DFT results

DFT-r2SCAN run on InGaZnO4 in the amorphous state, Ga atom (neighbours O at 1.81, 1.84 and 1.96 Å; nearest metal Ga at 2.98 Å; 1.98 Å from the defect) with the most spin in its sphere at an O vacancy (charge +1; the missing O was bonded to 1 In, 2 Ga and 1 Zn; nearest metals Ga at 2.0 Å, In at 2.4 Å, Ga at 2.5 Å, Ga at 2.8 Å and Zn at 2.9 Å) (remark: not checked against measurements; a learned potential made the glass; it may ionize in a larger cell; this method's Ga and In couplings were 30 to 70% too small in two measured radicals; the isotropic part lacks core polarization; this form is never the stable one in HSE06) finished: ⁶⁹Ga Fermi-contact hyperfine constant = 2269 MHz, smallest-magnitude ⁶⁹Ga A-tensor principal value = 2206 MHz, ⁶⁹Ga hyperfine tensor eigenvalue of second-largest magnitude = 2208 MHz, largest-magnitude ⁶⁹Ga A-tensor principal component = 2395 MHz
DFT-r2SCAN run on Ga2O3 in the amorphous state, Ga atom (neighbours O at 1.87, 1.90, 1.92, 1.93 and 2.25 Å; nearest metal Ga at 3.01 Å; 3.04 Å from the defect) at interstitial H (charge 0; as H on metal; nearest metals Ga at 1.8 Å, Ga at 2.5 Å, Ga at 2.5 Å, Ga at 2.8 Å and Ga at 3.0 Å) (remark: a learned potential made the glass; this method's Ga and In couplings were 30 to 70% too small in two measured radicals; the isotropic part lacks core polarization; this form is never the stable one in HSE06) finished: ⁶⁹Ga Fermi-contact hyperfine constant = -12.0 MHz, smallest-magnitude ⁶⁹Ga A-tensor principal value = -11.4 MHz, ⁶⁹Ga hyperfine tensor eigenvalue of second-largest magnitude = -12.2 MHz, largest-magnitude ⁶⁹Ga A-tensor principal component = -12.4 MHz